clean Cu(111), ordered monolayer of the thiol C8H18S (R-SH → RS* + ½ H2, R = octyl), 5.21 × 10¹⁴ molecules/cm², 2 per cell | rev-vdW-DF2 (remark: this kind of calculation missed its lab check; without the metal adatoms that real thiolates bind) | monolayer height, measured from the uncoated surface's highest atom to the molecules' highest atom with H omitted 10.8 Å
clean Mo(110), ordered monolayer of the sulfonic acid C4H10O3S (R-SO3H → RSO3* + ½ H2, R = butyl), 4.09 × 10¹⁴ molecules/cm², 2 per cell | rev-vdW-DF2 (remark: this kind of calculation missed its lab check) | monolayer height, measured from the uncoated surface's highest atom to the molecules' highest atom with H omitted 7.1 Å